Simulation summary

| Crystal | Symmetry | System | observed | Method | Remark | Result |
|---|---|---|---|---|---|---|
| rock-salt indium(III) nitride | Fm-3m, No. 225 | - | InN (hexagonal, P63mc): density = 6.88 g/cm³ (298 K) | GGA-PBE | - | density 8.259 g/cm³; mean distance to the nearest neighbour 2.348 Å; lattice constant a 4.697 Å; mean distance from the In site to its 6 nearest neighbours 2.348 Å |
| NiPdSi4 | R-3m, No. 166 | - | - | GGA-PBE | - | density 5.139 g/cm³; mean distance to the nearest neighbour 2.388 Å; lattice constant a 3.965 Å; lattice constant c 19.75 Å; mean distance from the Pd site to its 8 nearest neighbours 2.493 Å |
| Ag2Al2Cu | I4/mmm, No. 139 | - | - | GGA-PBEsol | - | density 7.455 g/cm³; mean distance to the nearest neighbour 2.642 Å; lattice constant a 2.890 Å; lattice constant c 17.77 Å; mean distance from the Ag site to its 8 nearest neighbours 2.820 Å |
| BInN8Sc2Y4 | Pm, No. 6 | - | - | GGA-PBE | - | density 5.004 g/cm³; mean distance to the nearest neighbour 2.056 Å; lattice constant a 5.938 Å; lattice constant b 3.459 Å; lattice constant c 11.11 Å; β of the conventional cell 96.40 ° |
| Al2MgN2 | R-3m, No. 166 | - | - | GGA-PBE | - | density 3.078 g/cm³; mean distance to the nearest neighbour 2.018 Å; lattice constant a 3.028 Å; lattice constant c 21.66 Å; mean distance from the Al site to its 3 nearest neighbours 1.962 Å |
| MnPb2Sr | I4/mmm, No. 139 | - | - | GGA-PBE | not the ground state | density 7.623 g/cm³; mean distance to the nearest neighbour 3.102 Å; lattice constant a 4.654 Å; lattice constant c 22.41 Å; mean distance from the Pb site to its 4 nearest neighbours 3.049 Å |
| BP (boron monophosphide) | P-6m2, No. 187 | - | BP (cubic, F-43m): density = 2.9 g/cm³ (298 K) | rev-vdW-DF2 | - | density 2.171 g/cm³; mean distance to the nearest neighbour 1.853 Å; lattice constant a 3.210 Å; lattice constant c 7.165 Å; mean distance from the P site to its 3 nearest neighbours 1.853 Å |
| Cu2AgSn | Fm-3m | - | - | GGA-PBEsol | - | density 9.595 g/cm³; mean distance to the nearest neighbour 2.709 Å; lattice constant a 6.256 Å; mean distance from the Ag site to its 8 nearest neighbours 2.709 Å |
| rock-salt germanium(II) sulfide | - | - | GeS (amorphous): density = 3.31 g/cm³ (freshly precipitated powder) | r²SCAN | - | density 4.447 g/cm³; mean distance to the nearest neighbour 2.694 Å; lattice constant a 5.387 Å; mean distance from the S site to its 6 nearest neighbours 2.694 Å |
| MnO4Rh2 | Fd-3m, No. 227 | (001) in-plane biaxial strain of -2.4% | - | GGA-PBEsol | - | density 7.055 g/cm³; mean distance to the nearest neighbour 2.009 Å; shortest distance from Rh to its first shell of neighbours 2.033 Å; longest distance from Rh to its first shell of neighbours 2.046 Å; strain normal to the (001) plane 3.054 % |
| BaS3Sn | P63/mmc, No. 194 | - | BaS3Sn (monoclinic): density = 4.14 g/cm³ (experimental) | GGA-PBEsol | - | density 4.666 g/cm³; mean distance to the nearest neighbour 2.718 Å; lattice constant a 6.813 Å; lattice constant c 6.236 Å; mean distance from the Sn site to its 6 nearest neighbours 2.546 Å |
| InSi | I-4m2, No. 119 | - | - | GGA-PBEsol | - | density 5.754 g/cm³; mean distance to the nearest neighbour 2.754 Å; lattice constant a 5.310 Å; lattice constant c 2.925 Å; mean distance from the In site to its 6 nearest neighbours 2.811 Å |
| LaO8Si2Ta | I-4m2, No. 119 | - | - | GGA-PBE | - | density 5.734 g/cm³; mean distance to the nearest neighbour 1.762 Å; lattice constant a 6.951 Å; lattice constant c 6.042 Å; mean distance from the La site to its 8 nearest neighbours 2.410 Å |
| HgPtSi | F-43m, No. 216 | - | - | r²SCAN | - | density 12.02 g/cm³; mean distance to the nearest neighbour 2.669 Å; lattice constant a 6.164 Å; mean distance from the Hg site to its 4 nearest neighbours 2.669 Å |
| GeRu | P63/mmc, No. 194 | B4-type starting model | - | GGA-PBEsol | - | density 7.947 g/cm³; mean distance to the nearest neighbour 2.400 Å; lattice constant a 4.157 Å; lattice constant c 4.849 Å; shortest distance from Ru to another atom 2.400 Å |
| ordered Hf0.75Zr0.25O2 | P-4m2, No. 115 | - | - | r²SCAN | - | density 9.472 g/cm³; mean distance to the nearest neighbour 2.057 Å; lattice constant a 3.571 Å; lattice constant c 10.37 Å; mean distance from the Zr site to its 4 nearest neighbours 2.067 Å |